DFT results

We ran r2SCAN meta-GGA on Ba2InIrO6 (Fm-3m) and found that its μ_0M_s is 0.17 T and its spin polarization at EF is -100 %.
When trigonal cesium lanthanum manganese chloride (CsLaMnCl6) (P312) is calculated with r2SCAN+U+rVV10, the μ_0M_s is 0.18 T.
We ran r2SCAN+rVV10 on Na3LaPu2Se6 (C2/m) and found that its μ_0M_s is 0.36 T.
We ran r2SCAN meta-GGA on monoclinic lithium silver neptunium selenide (LiAg2NpSe4) (P2/m) and found that its μ_0M_s is 0.15 T and its spin polarization at EF is 23 %.